First-principles data

clean (0001) surface of ruthenium, reaction SiMe3Cl → SiMe3* + Cl* (SiMe3Cl = chlorotrimethylsilane), 1.01 nm² supercell | RPBE//r2SCAN+rVV10 (remark: not checked against measurements) | reaction energy (from the separated reactants to the adsorbed products, with the surface annealed) -0.17 eV
the reaction SiH2* → SiH* + H* on Mo(110) | r2SCAN+rVV10//rev-vdW-DF2 (remark: not checked against measurements) | reaction energy (each species adsorbed separately) -0.44 eV